| Crystal | System | Functional | Remark | Initial-state O 1s binding-energy shift (relative to its element's mean in the defect-free film) [eV] | Initial-state O 1s binding-energy shift (relative to the same atom without the defect) [eV] |
|---|---|---|---|---|---|
| amorphous ternary oxide containing indium and zinc in a mole ratio of 2 to 1 | O atom (bonded to 2 In and 2 Zn; to 2 In and 1 Zn without the defect; 2.70 Å from the defect) at an O vacancy holding one H (charge -1; as H on metal; the missing O was bonded to 3 In; nearest metals In at 1.7 Å, In at 1.9 Å, In at 2.2 Å, In at 3.3 Å and In at 3.7 Å) | DFT-r2SCAN | not checked against measurements; a learned potential made the glass; it may ionize in a larger cell; metals trap two of the electrons, and in HSE06 such forms are almost never as stable as charge +1; without the cell's charged background, about 0.2 eV higher per unit of positive charge; with the core hole its sign may differ | 0.40 | 0.24 |